Simulation summary

With r2SCAN molecular dynamics, we obtain for the recoil ejection of NH3 from the surface of initially bare TiN(100), then modified (added H: 22.4 per nm²) (kick along the outward normal to the group NH3 as a whole, which has 1 N-Ti bond to the surface and whose N lies 0.64 Å below the highest atom, 0.71 nm² cell at 0 K) (remark: not checked against measurements) a kinetic energy left in the outward centre-of-mass motion of NH3 once free of the surface, estimated for a recoil of 1.227 eV of 0.07 eV and a kinetic energy left in the outward centre-of-mass motion of NH3 once free of the surface, estimated for a recoil of 1.911 eV of 0.74 eV.